Within PET-MAD-S 1.6+D3(BJ) (machine-learned potential), monoclinic CaIn2Te2S2 (C2, no. 5) (remark: doubtful: the cell and its end members may not have kept one structure) is found to have an enthalpy of mixing ΔH_mix from the I422 end members CaIn2Te4 and CaIn2S4 of 38.91 meV/atom.
CaIn2Te3S (C2) was studied in HSE06 (remark: doubtful: the cell and its end members may not have kept one structure), where its enthalpy of mixing ΔH_mix from the I422 end members CaIn2Te4 and CaIn2S4 equals 31.21 meV/atom.